Simulation summary

Crystal, Symmetry, Case, Method, Remark, Result
α-Al₂O₃, "R3̄c, No. 167", "chlorine substitutional on oxygen next to a fluorine substitutional on oxygen, charge +1, spin 1/2, about C1 symmetry, nucleus: Cl with 4 Al at 2.17 to 2.30 Å, part of the defect, 3.86 Å from the atom with the most spin", HSE06, this charge is never the stable one, ³⁵Cl nuclear quadrupole coupling constant e²qQ/h 15.5 MHz; asymmetry of the EFG tensor 0.55; spin-up minus spin-down electron count in the atom's Voronoi cell 0.024 electrons; Ns↑ − Ns↓ in the atom's PAW sphere 0.004 electrons; p-orbital spin population in the atom's PAW sphere 0.004 electrons; d-projected spin magnetization within the atom's PAW sphere 0.008 electrons
4H-SiC, "P6₃mc, No. 186", "chlorine substitutional on carbon next to a phosphorus substitutional on silicon, 4H polytype, charge +1, spin 1/2, on the hexagonal site of C and the hexagonal site of Si, about Cs symmetry, nucleus: Cl with 3 Si at 2.20 to 2.46 Å, part of the defect, 2.46 Å from the atom with the most spin", r2SCAN on HSE06 geometries, -, ³⁵Cl nuclear quadrupole coupling constant e²qQ/h 22.0 MHz; spin-up minus spin-down electron count in the atom's Voronoi cell 0.021 electrons
monoclinic ZrO₂, "P2₁/c, No. 14", "aluminum substitutional on zirconium next to a chlorine substitutional on oxygen, charge +1, spin 1/2, on the O site with 3 Zr at a mean 2.09 Å, about C1 symmetry, nucleus: Cl with 1 Al at 2.31 Å, 2 Zr at 2.52 to 2.55 Å and 1 O at 2.63 Å, part of the defect, 2.63 Å from the atom with the most spin", DD-PBE0 on HSE06 geometries, this charge is never the stable one, ³⁵Cl nuclear quadrupole coupling constant e²qQ/h 18.6 MHz; spin-up minus spin-down electron count in the atom's Voronoi cell 0.055 electrons
β-Ga2O3, C2/m, "C on O's site next to Cl on O's site, charge 0, spin 1/2, on the O site with 3 Ga at a mean 1.91 Å and the O site with 4 Ga at a mean 2.01 Å, about Cs symmetry, nucleus: Cl with 3 Ga at 2.21 to 2.49 Å, part of the defect, 2.92 Å from the atom with the most spin", DD-PBE0 on HSE06 geometries, this charge is never the stable one, ³⁵Cl nuclear quadrupole coupling constant e²qQ/h -17.1 MHz; spin-up minus spin-down electron count in the atom's Voronoi cell 0.009 electrons
cubic Y₂O₃, -, "chlorine substitutional on oxygen, charge 0, spin 1/2, about C1 symmetry, nucleus: Cl with 4 Y at 2.53 to 2.75 Å and 1 O at 2.89 Å, part of the defect, 2.64 Å from the atom with the most spin", r2SCAN on HSE06 geometries, -, ³⁵Cl nuclear quadrupole coupling constant e²qQ/h -5.87 MHz; spin-up minus spin-down electron count in the atom's Voronoi cell 0.009 electrons